Simulation summary

Formula, Symmetry, System, Functional, Remark, Result
amorphous 1:1:2 indium-gallium-zinc oxide, -, "Zn atom (bonded to 4 O; 3.34 Å from the defect) at an O vacancy (charge +2; the missing O was bonded to 2 In and 2 Zn; nearest metals Zn at 2.1 Å, In at 2.1 Å, In at 2.5 Å, Zn at 2.7 Å and Zn at 3.3 Å)", r2SCAN, "not checked against measurements; a learned potential made the glass; without the cell's charged background, about 0.2 eV higher per unit of positive charge; with the core hole its sign may differ", "initial-state Zn 1s core-level binding energy shift relative to the Zn average in the defect-free film 0.37 eV; Zn 1s BE shift (initial state only, same atom, defective minus pristine) 0.44 eV"
amorphous Al2O3 with 7.2 OH groups/nm², -, "O atom (bonded to C, and to Al of the surface) of intact adsorbed acetone, surface coverage 0.90 nm⁻²", r²SCAN ΔSCF on r²SCAN+rVV10 geometries, "one small patch, and a learned potential made the glass; the surface is metastable, as it has a lower form; less sure, as electrons probably drifted into a level that the hole pulls down", "O 1s binding energy (referenced to the vacuum level of the adsorbate-free surface, calibrated to one measured line) 538.61 eV; XPS chemical shift of O 1s from the substrate component 2.58 eV; final-state contribution to the O 1s core-level shift relative to the substrate peak 0.34 eV"
Zn solute at the Cu Σ5(210)[001] STGB (fcc), -, "sitting substitutionally on Cu positions, solute excess counted as 3.5 solute atoms per nm²", r2SCAN, -, "minimum Zn-Cu distance 2.63 Å; Bader charge of the Zn solute 0.27 e; GB expansion along the plane normal, referenced to the clean GB 0.08 Å"
amorphous 2:2:1 indium-gallium-zinc oxide, -, "O atom (neighbours Ga at 1.92 Å (which has 5 O), In at 2.05 Å (5 O), In at 2.12 Å (6 O)), quenched structure 4, no defects, broadening of 1 eV, energy axis shifted so the ZnO peak matches experiment", r²SCAN with a full core hole, not checked against measurements; a learned potential made the glass, "absolute height of the 1st of 4 peaks in the oxygen K-edge absorption spectrum 1.09 Mb; O K-edge XANES peak height (absolute cross section, 2nd of 4 peaks) 0.74 Mb; O K-edge absorption cross section at the 3rd of 4 peaks 0.72 Mb; photoabsorption cross-section σ at O K-edge peak 4 of 4 0.38 Mb"
c-Si, -, N_Si center, r²SCAN with HSE06 band edges, a further charge may be stable; this method missed its lab check, maximum stable charge state 0.00 e; lowest stable defect charge state -1 e
Al(N(CH3)2)2Cl adsorbed on Al-terminated γ-TiAl(110), -, -, detailed balance with unit sticking on rev-vdW-DF2, this method missed its lab check on binding energies, lg(k_des/s⁻¹) at T = 200 °C -9.5; lg(k_des/s⁻¹) at T = 300 °C -4.4; lg(k_des/s⁻¹) at T = 400 °C -0.9
monoclinic ZrO2, P21/c, "interstitial Zr, charge +3, spin 1/2, about C1 symmetry, nucleus: O with 3 Zr at 2.01 to 2.10 Å, 4.0 Å from the atom with the most spin", DD-PBE0 on HSE06 geometries, -, Fermi contact hyperfine coupling a_iso of ¹⁷O -0.88 MHz; A_dip(¹⁷O) (A∥ = A_iso + 2A_dip) -2.86 MHz; C_Q(¹⁷O) -1.09 MHz; spin-up minus spin-down electron count in the atom's Voronoi cell 0.019 electrons
the reaction Ta(CH3)2Cl* → Ta(CH3)2* + Cl* on N-terminated ε-TaN(10-11), -, -, r²SCAN+rVV10//rev-vdW-DF2, the same calculation in rev-vdW-DF2 missed its lab check, "intrinsic activation energy of the surface step, from the adsorbed reactant 0.20 eV"
reaction Ru(CO)* → Ru* + CO* on Al-terminated RuAl(100), -, -, rev-vdW-DF2, this method puts whole depositions too far uphill, ΔE of reaction with adsorbates at infinite separation 1.42 eV
(-111) face of bare monoclinic HfO2, -, "ordered monolayer of the thiol C4H10S (R-SH → RS* + H*, R = butyl, H* on a surface anion), areal density 2.29 nm⁻², 1-molecule supercell", BEEF-vdW on rev-vdW-DF2 geometries, this kind of calculation missed its lab check; such changes were mostly too negative, "ΔΦ (vacuum level shift, no band bending) -0.71 eV"
orthorhombic PtHfSi, "Pnma, #62", "crystal structure from r2SCAN, cell edges b, a, c in order of increasing length", r²SCAN+SOC, "its Fermi surface is small, so slight doping could change this greatly", average carrier speed at the Fermi level 3.20 ×10⁵ m/s
CH3NCH2* + O* → CH3NCH* + OH* on Mo(111), -, -, RPBE//rev-vdW-DF2, -, activation energy E_a (reference: reactants adsorbed separately) 0.87 eV